Formula	Symmetry	Case	Theory	Remark	Result
Ag8V	I4/mmm	AFM stacking of FM (001) layers	DFT (PBEsol)	-	mean density of states in a window of roughly ±0.4 eV centred on E_F 0.629 states/eV per atom; largest local magnetic moment (spin contribution) 2.531 μ_B; total energy referenced to the ferromagnetically initialised calculation 31.01 meV per V atom
AgSc2Zn	Cmcm	-	WC	doubtful: it includes the strain energy of another functional's geometry	ΔH_f -0.35 eV per atom
AgCu4Pt2Ru	R-3m	-	MACE-MPA-0 (machine-learned potential)	-	ΔH_f 0.08 eV per atom
CuHf2IrTi2	P4/mmm	-	PET-OMat-S (machine-learned potential)	-	mean atomic volume 17.1 Å³ per atom